Calculated properties

r²SCAN gives Zn2ZrO4 (Pc) a calculated band gap of 1.79 eV.

r²SCAN gives Ta₆ScGe (F4₁32, No. 210) a density of 13.93 g/cm³, an energy above competing phases of 264 meV/atom, a cohesive energy of 6.95 eV/atom and a states at Fermi level of 0.99 per eV per atom.

r²SCAN+U gives the (100) surface plane of FeCuO₂ (P4₁2₁2, No. 92) an ionization potential of 5.25 eV.

r²SCAN+U predicts that MnFeF5 (P-1) has a shear modulus of 31 GPa and a Young's modulus of 80 GPa.